Calculated properties

Within RPBE//rev-vdW-DF2, the reaction Ir(EtCp)(chd)* → Ir(EtCp)* + chd* on Ir(111) precovered with 5.6 NH per nm² (1.61 nm² cell, chd: 1,3-cyclohexadiene) (remark: the surface itself rearranges; counts from the reactant's rearranged layer; the top may be too high, as its layer is in a higher form than the reactant's; the search may have missed a lower arrangement of the layer; the clean surface's value is doubtful; DFT didn't follow the whole path; it binds differently on the clean surface) is found to have a ΔE_a,app (covered − clean), with gas-phase reference states of 1.65 eV.
the reaction HCOOH* → HCO* + OH* on Rh(111) precovered with 9.9 F per nm² (1.01 nm² cell) was studied in optB88-vdW//rev-vdW-DF2 (remark: the same calculation in rev-vdW-DF2 missed its lab check on clean surfaces' barriers; the layer rearranges into a higher form than its reference, and a lower one may exist; the clean surface's value is doubtful), where its ΔE_a,app (covered − clean), with gas-phase reference states equals 0.73 eV.
Within optB88-vdW//rev-vdW-DF2, the reaction (CH3)2NNH2* → CH3N(CH2)NH2* + H* on Mo(110) precovered with 1.1 PhMe per nm² (1.75 nm² cell) (remark: the same calculation in rev-vdW-DF2 missed its lab check on clean surfaces' barriers; the clean surface's cell may differ in width) is found to have a ΔE_a,app (covered − clean), with gas-phase reference states of 0.17 eV.
Within rev-vdW-DF2, the elementary step CH3CH(CH3)OH* ⟶ CH3C(CH3)OH* + H* on a Ru(0001) surface precovered with 2,4-dimethylpentadienyl (C7H11) at 1.3 nm⁻² (1.59 nm² cell, dmpd: 2,4-dimethylpentadienyl) (remark: this method missed its lab check on clean surfaces' barriers; the clean surface's cell may differ in width) is found to have a ΔE_a,app (covered − clean), with gas-phase reference states of 0.16 eV.